Task: estimate the HSE result for tetragonal Ba$_{5}$GaMg$_{4}$ (P4/mmm) (remark: doubtful: it includes the strain energy of another functional's geometry).
Answer: heat of formation -0.1 eV/atom

Q: What does PET-MAD-S 1.6+D3(BJ) (machine-learned potential) give for trigonal S$_{5}$TeZr$_{3}$ (P31m)?
A: The heat of formation is -1.8 eV/atom.

Q: What does r²SCAN give for MgCd4O5 (I4/m)?
A: The heat of formation is -1.6 eV/atom.

Task: estimate the DFT-LDA result for tetragonal Ag$_{4}$CuIn (P4/mmm) (remark: doubtful: it includes the strain energy of another functional's geometry).
Answer: heat of formation 0.0 eV/atom

Q: What does OFR2 give for monoclinic AlIn$_{2}$Sr$_{2}$ (C2/m) (remark: doubtful: it includes the strain energy of another functional's geometry)?
A: The heat of formation is -0.5 eV/atom.

Task: estimate the HSE result for hexagonal GeLa$_{2}$Ni$_{3}$ (P$\bar{6}$m2) (remark: doubtful: it includes the strain energy of another functional's geometry).
Answer: heat of formation -0.5 eV/atom

Q: What does SevenNet-0+D3(BJ) (machine-learned potential) give for monoclinic SSb$_{6}$Se$_{3}$Te$_{5}$ (Cm)?
A: The heat of formation is -0.2 eV/atom.

Task: estimate the r2SCAN-L result for hexagonal Al$_{3}$CoNb$_{2}$ (P6$_{3}$/mmc) (remark: doubtful: it includes the strain energy of another functional's geometry).
Answer: heat of formation -0.5 eV/atom